formula & case & method & remark & transition-state energy relative to the separated reactants [eV] & activation energy E$_{a}$ referenced to the adsorbed state [eV] & adsorbed-product state energy with respect to the isolated reactants [eV] & ΔE$_{r}$ for non-interacting reactants going to non-interacting products [eV] \\
\hline
amorphous SiO$_{2}$ with 4.1×10¹⁴ OH/cm² & reaction Ru(dmbd)(CO)3 → Ru(dmbd)(CO)2* + CO (Ru(dmbd)(CO)3 = tricarbonyl(2,3-dimethylbutadiene)ruthenium) at a full inhibitor layer of bis(dimethylamino)dimethylsilane (bound by SiMe2(NMe2)2 + H* → SiC4H12N* + C2H7N; 2.1 per nm²), 1.45 nm² periodic slab model & r2SCAN+rVV10 & not checked against measurements; one patch of a glass that a learned potential made; the slab has a lower form & 1.40 & 2.14 & 1.17 & 1.34 \\